Compound  Case  Method  Remark  Final-state energy relative to the isolated neutral dangling bond and gas-phase H2O [eV]
a Si dangling bond (backed by three Si) near the interface of SiO2 on Si(001) (model 3)  0.8 Å into the Si from interface 2, total charge 0, reaction: Si• + H2O → Si-OH + H  r2SCAN+rVV10  one path at one site in one model; the bonds that change differ from those named; the released atom ends up bonded, not free; an end point may not be fully relaxed; the path dips below its end; the products have a lower arrangement; not checked against measurements  -0.22